- Au2CsSn2 (C2/m, No. 12): r2SCAN density 7.73 g/cm^3, energy above the convex hull of competing phases 6 meV per atom, atomization energy per atom 3.10 eV atom⁻¹, density of states at the Fermi level 0.27 per eV per atom